Computed values

hafnium silicide Hf₅Si₃ in P6₃/mcm, (101̄1)-oriented surface, outermost layer Si, subsurface Hf by r2SCAN -> vacuum work function 3.61 eV
lanthanum copper oxide La₃CuO₆ in P2/m, neutral point defect V_La, Wyckoff position 2n (0.39, 0.5, 0.72), La-rich limit by r2SCAN -> E_f 11.59 eV
copper indium titanium sulfide CuInTiS₄ in Imma, (011)-oriented surface, outermost layer Cu, subsurface 4 S by r2SCAN -> vacuum work function 6.34 eV
HfZrO4 in Pc, Mg on Hf's site next to Sc on Hf's site, an ordered alloy by r2SCAN (remark: the host may rearrange around Mg_Hf–Sc_Hf(+2); the host may rearrange around Mg_Hf(+1); a lower state of Mg_Hf(+1) may be missing; the host may rearrange around Sc_Hf(+1)) -> E_bind (energy cost of separating the pair) for (Mg_Hf–Sc_Hf)²⁺ from Mg_Hf⁺ + Sc_Hf⁺ 0.95 eV
magnesium molybdenum nitride Mg₃MoN₄ in Pmn2₁, point defect Hᵢ, at the defect's most favorable μ limit by r²SCAN with HSE06 band edges -> formation energy (charge +1, Fermi level at VBM) -0.84 eV, formation energy (charge 0, Fermi level at VBM) 2.38 eV, formation energy (charge -1, Fermi level at VBM) 5.07 eV
AgZnAsO₄ in I4̄, point defect Ag_Zn by HSE06 -> (0/-) thermodynamic transition level above the valence band edge 0.77 eV, (0/-) thermodynamic transition level below the conduction band edge 2.03 eV
platinum tin sulfide Pt₂SnS₆ in C2/m, point defect Al_Sn, at the defect's most favorable μ limit by r²SCAN+rVV10 with HSE06 band edges (remark: further charges may be stable) -> defect formation energy with E_F halfway between the VBM and CBM 0.30 eV
ScGa(BO3)2 in R-3, (10-11) surface, ending in half a plane of Ga over O, from the bulk band edges by HSE06 -> ionisation energy 9.47 eV
Ta2Ni21B6 in Fm-3m, dilute Mn solute by r2SCAN (remark: it replaces Ni) -> dissolution energy at saturation -0.06 eV, change in volume on solute incorporation 2.4 Å³ per solute atom, magnetic moment of the solute atom 3.6 μB
thallium strontium titanium sulfide Tl₂SrTiS₄ in Pmn2₁ by r²SCAN+rVV10 -> shortest Ti–S distance 2.27 Å, shortest Tl–S distance 2.82 Å, shortest Sr–S distance 2.88 Å
La₃CuSiS₇ (101̄0) surface in P6₃, outermost layer S, subsurface S and La, from the bulk band edges by HSE06 -> ionisation energy 6.07 eV
Ba₃NbAsO₈ in R3̄m, randomly mixed alloy by HSE06 -> calculated E_g^SOC 6.28 eV